PBEsol gives RbK2TlI4 (P2/m) (remark: doubtful) a mean electron mass of 0.49 m_e.
PBEsol+U predicts that ordered Mg0.4Cd0.6S0.8Se0.2 (Imm2) has a mean electron mass of 0.17 m_e.
r2SCAN predicts that Nb2SrPb3O9 (P-3m1) has a mean electron mass of 0.53 m_e.
HSE06 gives Y2Cu2Te3S (Cm) (remark: doubtful) a mean electron mass of 0.55 m_e.
HSE06 predicts that ZnAg2GeS2Te2 (Fmm2) (remark: doubtful: the gap is so narrow that the bands may be inverted) has a mean electron mass of 0.12 m_e.
LDA predicts that InLuSi2O7 (C2) has a mean electron mass of 0.44 m_e.
r2SCAN predicts that MnCaCs2Br6 (P-3m1) has a mean electron mass of 1.75 m_e.
r2SCAN predicts that MgRb2CsBr5 (Immm) has a mean electron mass of 0.37 m_e.